rev-vdW-DF2 gives the reaction CHNH* → CH* + NH* on Al/Ni-terminated NiAl(110) precovered with 5.3 Al(CH3) per nm² (0.94 nm² cell) a d_TS(C-N), breaking bond of 1.91 Å, a magnitude of the TS imaginary frequency with the slab atoms held fixed of 485 1/cm, a net atomic Bader charges summed over the adsorbate in the transition state of -1.89 e and a zero-point energy correction to the forward activation energy of -0.08 eV.
rev-vdW-DF2 predicts that the reaction CH2NH* → CH2* + NH* on Co/Si-terminated CoSi2(110) has a d_TS(C-N), breaking bond of 2.09 Å, a magnitude of the TS imaginary frequency with the slab atoms held fixed of 337 1/cm, a net atomic Bader charges summed over the adsorbate in the transition state of -1.53 e and a zero-point energy correction to the forward activation energy of -0.08 eV.